Calculated properties

Cd3SnO (Pm-3m), lattice parameters set to Ca3SnO values by AM05 → DOS within ~0.2 eV of E_F 0.451 states/eV per atom
DyPd2Pb (Fm-3m) by HSE06 → DOS within ~0.2 eV of E_F 1.757 states/eV per atom, electron spin polarization in an energy window around E_F -77.20 %, largest on-site spin moment 5.017 μB